With HSE06-D3(BJ)//r2SCAN+rVV10, we obtain for the ligand transfer F* + HCl → Cl* + HF, which hands Cl to a top Ca atom (originally bonded to 7 F) on CaF2(111) surface (surface unit cell of 1.52 nm²) (remark: r2SCAN+rVV10 missed its lab check on barriers; a higher saddle may lie on the way; a more strongly bound state lies off this path) an overall barrier (largest rise from any state to a later one, desorption included) of 0.39 eV.
Calculations on the recoil ejection of HfCl from the surface of monoclinic HfO2(-111), initially bare, with O replaced by 2 Cl at 0.8 per nm² (HfCl with its shared ligands kicked outward normal to the surface, its Hf bonded to 6 surface O atoms and its Cl atoms making 1 bonds to surface Hf, Hf 2.45 Å under the uppermost atom, 1.31 nm², 0 K) with r2SCAN molecular dynamics (remark: not checked against measurements; it probably comes clear as an ion, and the cost of making it neutral is counted; may be off, as the trajectory didn't conserve energy well; it passes close to another atom; the threshold for a recoil of one of its atoms alone could be quite different) yield a threshold recoil energy (at which the Hf leaves as HfClO2) of 19.3 eV.
Calculations on interstitial O near the interface of SiO2 on the polar faces of Al0.25Ga0.75N (2.4 Å into the Al0.25Ga0.75N from interface 2, the N face, (000-1), of Al0.25Ga0.75N against SiO2, bonded to 2 Al + 2 Ga at charge +2, bonded to 2 Al + 1 Ga at charge -2) with r²SCAN (remark: one site in one model; shallow levels aren't counted; includes a wider rearrangement of the stack; the defect moves or rebonds away from this site) yield a stable charge with the Fermi level at the VBM of Al0.25Ga0.75N of 2 e and a stable charge with the Fermi level at the CBM of Al0.25Ga0.75N of -2 e.
With HSE06 on r2SCAN geometries, we obtain for an O atom (bonded to 3 In and 1 Zn; 2.77 Å from the defect) at an O vacancy (charge 0; the missing O was bonded to 4 In; nearest metals In at 1.8 Å, In at 2.1 Å, In at 2.2 Å, In at 2.8 Å and In at 3.5 Å) in In-Ga-Zn oxide (amorphous, 4:1:1 metal atomic ratio) (remark: such values missed their lab check; a learned potential made the glass; includes a lasting rearrangement of the glass) a quadrupole coupling C_Q of ¹⁷O of -1.94 MHz.
Calculations on a C atom (bonded to 3 H and C; one of 3 alike) of intact adsorbed AlEt3 on GaN(10-10) (clean surface) (surface concentration Γ = 1.01 nm⁻²) with PBEsol ΔSCF on r2SCAN+rVV10 geometries (remark: not checked against measurements; at best metastable, as a reacted form is lower) yield a core-level C 1s binding-energy shift (relative to C bonded to 3 H and C in gaseous AlEt3) of -0.48 eV.
With PBEsol on HSE06 geometries, we obtain for gallium incorporated on the aluminum sublattice complexed with sulfur incorporated on the nitrogen sublattice (Ga_Al–S_N) in aluminium nitride (charge 0, spin 1/2, about Cs symmetry, nucleus: Ga with 3 N at 1.96 to 1.97 Å, 1 S at 2.36 Å and 1 Al at 2.63 Å, part of the defect and with the most spin) a quadrupole coupling eQVzz/h of ⁶⁹Ga of 17.2 MHz and a net spin on the atom (in its Voronoi cell) of 0.242 electrons.
Calculations on Rh(MeCp)(chd) adsorbed on Rh(211) precovered with 1.7 (MeCp) per nm² (1.78 nm² cell, chd: 1,3-cyclohexadiene) with optB88-vdW//rev-vdW-DF2 (remark: the same calculation in rev-vdW-DF2 missed its lab check on clean surfaces; an adsorbed state may be short-lived; an adsorbate's ring lies on the surface, and has nearly left its metal; the layer has a lower arrangement that the search missed) yield a change in adsorption energy from the clean surface (positive if weaker) of 0.35 eV.
With r2SCAN ΔSCF on HSE06 geometries, we obtain for an O atom (bonded to 1 H at 0.97 Å, 1 Ga at 1.94 Å, 1 Zn at 2.06 Å and 1 In at 2.29 Å; bonded to the added H; 5.5 Å into the amorphous InGaZnO4 from the interface) at an O vacancy with added 2 H (charge +2; 5.1 Å into the amorphous InGaZnO4 from the interface) in a stack of all-amorphous HfO2-on-InGaZnO4 stack (remark: atoms' shifts narrowly missed their lab check; one small model of the interface; includes a wider rearrangement of the stack; the passivant doesn't stay bonded at the defect) a core-level O 1s binding-energy shift (relative to the mean line inside the amorphous InGaZnO4 without the defect) of 2.46 eV.
Calculations on Se on Si's site next to Se on Si's site in diamond cubic Si in Fd-3m (charge +1, spin 1/2, about D3d symmetry, nucleus: Si with 4 Si at 2.35 to 2.36 Å, 4.41 Å from the atom with the most spin, mean of 6 alike) with HSE06 (remark: probably depends on the cell's size; sensitive to the k-mesh; the isotropic part lacks core polarization) yield a principal ²⁹Si hyperfine value (smallest in size) of -8.03 MHz, a principal ²⁹Si hyperfine value (middle in size) of -8.15 MHz and a principal ²⁹Si hyperfine value (largest in size) of -8.26 MHz.
With RPBE//rev-vdW-DF2, we obtain for the elementary step SiH2I2(ads) → SiH2I(ads) + I(ads) on CH2CHCH2-precovered (2.9 nm⁻²) δ-Ni2Si(100) with Ni termination, indexed in the b < a < c setting (1.05 nm² surface supercell) (remark: not checked against measurements; the layer rearranges into a higher form than its reference, and a lower one may exist; it may split as it lands) a reaction energy (each species adsorbed separately) of -0.13 eV.
With HSE06 ΔSCF on r2SCAN+rVV10 geometries, we obtain for an F atom (in C4F5; bonded to C; F-C 1.30 Å) of reacted hexafluorobutadiene (split into F (on Ga) and C4F5 (on Ga and O)) on bare β-Ga2O3 (010) surface (surface concentration Γ = 0.73 nm⁻²) (remark: not checked against measurements; the surface is metastable, as it has a lower form; other products may be lower) a core-level F 1s binding-energy shift (relative to F bonded to C in gaseous C4F6, F-C 1.31 Å) of -1.46 eV.
With harmonic transition-state theory on r2SCAN+rVV10//rev-vdW-DF2, we obtain for CO* decomposition to C* and O* over chlorine-covered Mo(110) (8.9 Cl adatoms per nm²) (1.12 nm² surface supercell) (remark: the same calculation in rev-vdW-DF2 missed its lab check on clean surfaces' barriers; the surface itself rearranges; the layer rearranges into a higher form than its reference, and a lower one may exist; the barrier may be too high, as the path starts above the reactants' lowest state) a log10 of the backward rate constant in s⁻¹ (300 °C, per site at unit coverages) of -13.2.
Calculations on an In atom (bonded to 5 O; to 6 O without the defect; 2.36 Å from the defect) at an O vacancy holding two H (charge +2; as one H on metal and a hydroxyl; the missing O was bonded to 4 In; nearest metals In at 2.1 Å, In at 2.1 Å, In at 2.4 Å, In at 2.6 Å and In at 3.5 Å) in glassy In2O3 with r²SCAN (remark: such values missed their lab check, which had only other elements; a learned potential made the glass) yield a quadrupole coupling C_Q of ¹¹⁵In of 128 MHz and a field-gradient asymmetry η of 0.62.
With r²SCAN, we obtain for carbon substituting for silicon with added fluorine close to the interface of SiO2 with the (0001) and (000-1) faces of 4H-SiC (at a depth of 0.8 Å in 4H-SiC, measured from interface 1 between its Si face (0001) and SiO2) (remark: one site in one model; not checked against measurements) a binding energy (positive if bound) relative to a free F atom (charge 0 before and after) of 5.36 eV, a binding energy (positive if bound) relative to a free F atom (charge -1 before and after) of 4.11 eV, a binding energy (positive if bound) relative to a free F atom (Fermi level at mid-gap of 4H-SiC) of 5.36 eV and a binding energy (positive if bound) relative to a free F atom (Fermi level at the CBM of 4H-SiC) of 5.13 eV.
Calculations on polar orthorhombic (Pca21) HfO2 with Er on 6.25% of the cation sites and compensating vacancies on 1.56% of the O sites (clamped to the polar phase's (001) plane at -2% biaxial strain, in its own lowest orientation, one quasi-random Hf30Er2O63 cell) with r²SCAN (remark: not checked against measurements) yield a shortest edge of the pseudocubic cell of 4.943 Å, a middle edge of the pseudocubic cell of 5.155 Å and a longest edge of the pseudocubic cell of 5.281 Å.
Calculations on an N atom (in a molecule with no bond to the surface; bonded to 2 H and C; accepting an H bond from N, donating 2 H bonds to N) of intact adsorbed aniline on a-Si3N4 surface at coverages of 4.3 nm⁻² for NH2 and 4.3 nm⁻² for NH (surface concentration Γ = 0.86 nm⁻²) with PBEsol ΔSCF on r2SCAN+rVV10 geometries (remark: its lab check passed, but had no case like this; one small patch, and a learned potential made the glass; the surface is metastable, as it has a lower form) yield a core-level N 1s binding energy (from the vacuum level of the adsorbate-free surface, calibrated to one measured line) of 402.82 eV and a core-level N 1s binding-energy shift (relative to the substrate's own line) of 1.65 eV.